Computed values

HSE06 hybrid DFT gives VMo$_{3}$Cu$_{4}$Al$_{4}$ (I4mm) a V/N of 14.0 Å^3/atom.
r2SCAN meta-GGA predicts that Zn$_{2}$GeSiP$_{4}$ (I$\bar{4}$) has a V/N of 19.4 Å^3/atom.
HISS gives YMn2Ga2C (P4/mmm) (-2% uniaxial strain along [100]) a V/N of 15.5 Å^3/atom.
HISS gives LaGaTeSe (Pmc2$_{1}$) a V/N of 26.8 Å^3/atom.
r2SCAN meta-GGA predicts that BaAgInSn$_{2}$ (Imm2) has a V/N of 28.8 Å^3/atom.
r²SCAN+SOC predicts that Hf$_{2}$WAl$_{3}$ (R$\bar{3}$m) (uniaxial [0001] strain of +3%) has a V/N of 17.7 Å^3/atom.
PET-OMat-S+D3(BJ) (machine-learned potential) predicts that BeZn$_{3}$S$_{4}$ (P$\bar{4}$3m) has a V/N of 18.0 Å^3/atom.
optPBE-vdW gives Hg$_{3}$GeSe$_{4}$ (C2) (remark: doubtful: it relaxed to a cell whose proportions differ from the given one's by over 8%) a V/N of 30.8 Å^3/atom.
DFT-LDA predicts that Ga$_{2}$NAs (P3m1) (+1% biaxial strain parallel to (11$\bar{2}$0)) has a V/N of 16.6 Å^3/atom.
HISS predicts that GeCu$_{2}$O$_{4}$ (Fddd) (+2% biaxial strain parallel to (110)) has a V/N of 10.9 Å^3/atom.
r2SCAN meta-GGA predicts that ordered Sn$_{0.5}$Ge$_{1.5}$C (P3m1) (-1.6% biaxial strain parallel to (0001)) has a V/N of 16.5 Å^3/atom.
vdW-DF-cx predicts that WInO$_{4}$ (Cmmm) (+1% biaxial strain parallel to (001)) has a V/N of 12.4 Å^3/atom.
GFN1-xTB (tight binding) gives Al3P2As (I-4m2) (at 1 GPa) a V/N of 21.2 Å^3/atom.
r2SCAN meta-GGA gives TiPtCu (P$\bar{6}$m2) a V/N of 14.4 Å^3/atom.
HSE06 hybrid DFT gives V$_{2}$Al (Cmcm) a V/N of 13.7 Å^3/atom.
MS0 gives KZnSH (R$\bar{3}$m) a V/N of 19.8 Å^3/atom.